Calculated properties

Calculations on near-interfacial V_O defect containing 2 added F atoms, a-HfO2 on a-In2O3 (0.6 Å into the a-In2O3 from interface 1) with HSE06 (remark: one site in one model; a lower structure may be missing; not checked against measurements) yield a binding energy (positive if bound) relative to 2 separate atoms of interstitial F 5.8 Å into the amorphous In2O3, Fermi level at the VBM of amorphous In2O3 of -1.50 eV, an E_B (bound if positive) relative to 2 separate interstitial F atoms at 5.8 Å in a-In2O3, for E_F = E_midgap(a-In2O3) of 0.75 eV and a F binding energy, positive when bound, referenced to 2 separate F_i 5.8 Å into a-In2O3, E_F at the CBM of a-In2O3 of 1.98 eV.